Simulation summary

Task: estimate the r²SCAN result for tetragonal NbTi2As2 (P4/mbm, tetragonal).
Answer: NN Ti–As separation 2.61 Å and NN Nb–As separation 2.63 Å

Q: What does r²SCAN give for La2GeSi2 (Cmcm)?
A: The shortest Si–Si bond length is 2.34 Å, the NN Ge–Si separation is 2.55 Å and the NN La–Si separation is 3.13 Å.

Q: What does r²SCAN give for tetragonal Ni3FeCa2Ge4 (P-4m2, tetragonal)?
A: The NN Ni–Ge separation is 2.38 Å, the NN Fe–Ge separation is 2.42 Å and the NN Ca–Ni separation is 3.10 Å.

Q: What does r²SCAN give for YIrGe (Pnma)?
A: The NN Ir–Ge separation is 2.54 Å and the NN Y–Ge separation is 2.96 Å.

Task: estimate the r2SCAN+U result for monoclinic WNdBa2O6 (C2/m, monoclinic).
Answer: NN W–O separation 1.92 Å, NN Nd–O separation 2.33 Å and NN Ba–O separation 2.76 Å

Task: estimate the r2SCAN+U result for orthorhombic NbFeSr4O8 (Cmmm, orthorhombic).
Answer: NN Nb–O separation 1.95 Å, NN Fe–O separation 2.00 Å and NN Sr–O separation 2.42 Å

Task: estimate the r²SCAN result for orthorhombic AlGaPt4Sc2 (Amm2, orthorhombic).
Answer: NN Pt–Al separation 2.54 Å, NN Pt–Ga separation 2.54 Å and NN Sc–Pt separation 2.85 Å

Q: What does r²SCAN give for Hf6MnSb2 (P-62m)?
A: The NN Hf–Mn separation is 2.62 Å and the NN Hf–Sb separation is 2.97 Å.